DFT results

- Ag2MgSnSe4 (I-4), holes: r²SCAN + spin-orbit coupling (remark: The undoped crystal's own electrons and holes change the coefficient by 10 μV/K or more up to 10¹⁹ per cm³ at 900 K, and the second set's often at heavier doping and lower temperature too. Those values hang on the gap, and on giving electrons and holes the same relaxation time. r2SCAN usually makes a gap too narrow. HSE06 gives these bands a gap of 1.27 eV) thermopower at 300 K for a doping level of 1e+18 cm⁻³ 471 μV K⁻¹, thermopower at 300 K for a doping level of 1e+19 cm⁻³ 284 μV K⁻¹, thermopower at 300 K for a doping level of 1e+20 cm⁻³ 144 μV K⁻¹, thermopower at 300 K for a doping level of 1e+21 cm⁻³ 64 μV K⁻¹